compound	space group	theory	modulus of rigidity (G) [GPa]	E [GPa]	Poisson ratio	density [g cm⁻³]	K [GPa]	elastic anisotropy index Aᵁ
LaCu2In2	C2/m	r²SCAN	22.1	60.2	0.37	7.61	73.6	6.0
CsLiSO3·2H2O	Cm	r²SCAN	10.0	26.6	0.33	2.79	26.0	1.7